Simulation summary

| crystal | space group | case | theory | remark | result |
|---|---|---|---|---|---|
| diamond cubic Si | Fd3̄m, No. 227 | bismuth–silicon defect pair (Bi_Si–Siᵢ), spin state with total moment 0 μB for defect charge +1 and 1 μB for defect charge 0, metastable form of the defect at charge 0 | HSE06 | from an extrapolated curve; such barriers missed their lab check, and real ones can be far lower | electron capture barrier Eb (classical, CCD, initial charge state q = +1) 0.06 eV |
| beta-Ga₂O₃ | - | calcium–hydrogen defect pair (Ca_Ga–Hᵢ), Ga site with 6 O ligands, mean bond length 2.00 Å, net spin moment 1 μB when the charge is +1 and 0 μB when it is 0 | DD-r2SCAN | the carrier changes its orbital on the way; such barriers missed their lab check, and real ones can be far lower | electron capture barrier Eb (classical, CCD, initial charge state q = +1) 1.32 eV; Marcus barrier for electron capture in charge state +1 1.62 eV |
| HfZrO4 | Pc | interstitial O, net spin 0 μB at charge 0 and 1 μB at charge -1 | HSE06 | a lower electronic state was found; one charge is never the lowest (negative U); the host also self-traps holes; such barriers missed their lab check, and real ones can be far lower | ΔEb for hole capture, q = -1 (classical, from potential energy curves along the configuration coordinate) 0.00 eV |
| 3C-SiC | F-43m | Mg on Si's site, net spin 2 μB at charge 0 and 1 μB at charge -1 | HSE06 | from an extrapolated curve; such barriers missed their lab check, and real ones can be far lower | electron capture barrier Eb (classical, CCD, initial charge state q = 0) 0.56 eV; ΔEb for hole capture, q = -1 (classical, from potential energy curves along the configuration coordinate) 0.25 eV |
| low quartz (SiO₂) | - | germanium–sodium defect pair (Ge_Si–Naᵢ), spin state with total moment 1 μB for defect charge 0 and 0 μB for defect charge -1, metastable form of the defect at charge -1 | HSE06 | one charge is never the lowest (negative U); such barriers missed their lab check, and real ones can be far lower | electron capture barrier Eb (classical, CCD, initial charge state q = 0) 0.05 eV; Marcus barrier for electron capture in charge state 0 0.04 eV; hole capture barrier from Marcus theory (initial charge state -1) 1.79 eV |
| monoclinic HfO2 | P21/c | interstitial H next to interstitial O, net spin 0 μB at charge +1 and 1 μB at charge 0, in a metastable form at charge 0 | DD-r2SCAN | a lower electronic state was found; one charge is never the lowest (negative U); the host also self-traps holes; such barriers missed their lab check, and real ones can be far lower | ΔEb for hole capture, q = 0 (classical, from potential energy curves along the configuration coordinate) 0.00 eV |
| rutile GeO₂ | P4₂/mnm, No. 136 | silver incorporated on the germanium sublattice (Ag_Ge), net spin moment: 1 μB for charge 0, 2 μB for charge -1 | HISS | such barriers missed their lab check, and real ones can be far lower | electron capture barrier Eb (classical, CCD, initial charge state q = 0) 0.96 eV; Marcus barrier for electron capture in charge state 0 1.23 eV; hole capture barrier from Marcus theory (initial charge state -1) 0.13 eV |
| anatase TiO₂ | I4₁/amd, No. 141 | chromium incorporated on the titanium sublattice (Cr_Ti), net spin moment: 1 μB for charge +1, 2 μB for charge 0 | HSE06 | the host also self-traps holes; such barriers missed their lab check, and real ones can be far lower | ΔEb for hole capture, q = 0 (classical, from potential energy curves along the configuration coordinate) 0.02 eV; hole capture barrier from Marcus theory (initial charge state 0) 0.00 eV |
| monoclinic ZrO₂ | - | nitrogen incorporated on the oxygen sublattice (N_O), O site with Zr coordination number 3 and average bond distance 2.09 Å, supercell moment 1 μB for charge +4, 0 μB for charge +3, metastable atomic arrangement for charge +4 | DD-r2SCAN | it has rearranged away from the named sites; one charge is never the lowest (negative U); the spin is unsure; such barriers missed their lab check, and real ones can be far lower | electron capture barrier Eb (classical, CCD, initial charge state q = +4) 2.01 eV; Marcus barrier for electron capture in charge state +4 1.46 eV |
| bixbyite In₂O₃ | - | manganese incorporated on the indium sublattice (Mn_In), In site with O coordination number 6 and average bond distance 2.19 Å, supercell moment 3 μB for charge +1, 4 μB for charge 0, metastable atomic arrangement for charge +1 | DD-r2SCAN | from an extrapolated curve; such barriers missed their lab check, and real ones can be far lower | electron capture barrier Eb (classical, CCD, initial charge state q = +1) 0.01 eV |